| crystal | symmetry | functional | magnetic moment per atom [Bohr magnetons per atom] |
|---|---|---|---|
| K2Cu9S6 | C2, No. 5 | r²SCAN | 0.00 |
| Ba5Pd3Sn2 | Cmcm | r2SCAN+rVV10 | 0.00 |
| NbRh5 | P-62m, No. 189 | GGA-PBE | 0.00 |
| CsAu4Sn4 | P3m1, No. 156 | GGA-PBE | 0.00 |
| CsSn2O2F5 | Cmmm, No. 65 | r2SCAN+rVV10 | 0.00 |
| AcSi2P2N7 | Pmn21, No. 31 | r²SCAN | 0.00 |
| orthorhombic Mo2C | - | r²SCAN | 0.00 |
| Zr2Ni | I4/mmm, No. 139 | r²SCAN | 0.00 |
| SrAlH5 | Ama2, No. 40 | r2SCAN+rVV10 | 0.00 |
| BaAuGe3 | I4mm, No. 107 | r2SCAN+rVV10 | 0.00 |
| BaCd | Pm-3m, No. 221 | r2SCAN+rVV10 | 0.00 |
| ScPt2In | Fm-3m | r²SCAN | 0.00 |
| Ca3NiCu2 | C2/c, No. 15 | r²SCAN | 0.00 |
| RbCoS2 | C2/c, No. 15 | r2SCAN+rVV10 | 0.25 |
| AsTe3 | C2, No. 5 | r2SCAN+rVV10 | 0.00 |
| 1H-CaAlSi | - | r²SCAN | 0.00 |